{"formula": "double perovskite Sr₂EuSbO₆ (010)", "xc": "DFT (r2SCAN)", "surface energy [J/m2]": 1.20}
{"formula": "Y₂MnFeO₆", "sg": "No. 14", "case": "temperature: 300", "xc": "DFT (r2SCAN)", "remark": "without scattering by spins", "largest principal value of the r2SCAN BTE lattice thermal conductivity tensor at 300 K [W/(m K)]": 5.64, "Tr(κL)/3 of the isotopically pure material at 300 K (BTE, r2SCAN functional) [W/(m K)]": 5.39, "lattice contribution to the thermal conductivity along a at 300 K (Boltzmann transport, r2SCAN functional) [W/(m K)]": 5.63, "κph(300 K) parallel to b from the Peierls–Boltzmann equation at the r²SCAN level [W/(m K)]": 5.59, "c-axis lattice thermal conductivity at 300 K from the Boltzmann transport equation with r2SCAN [W/(m K)]": 4.93}
{"formula": "Rb₂CuTaSe₄", "sg": "No. 70", "xc": "TASK", "theoretical Eg^dir − Eg (TASK) [eV]": 0.12}
{"formula": "M'-gadolinium tantalate", "xc": "Boltzmann equation in the hybrid HSE06", "relative coherence contribution to the lattice thermal conductivity at 300 K (BTE, HSE06) [%]": 4.93, "average phonon linewidth-to-frequency ratio at 300 K from the Boltzmann transport equation with HSE06 [%]": 1.92}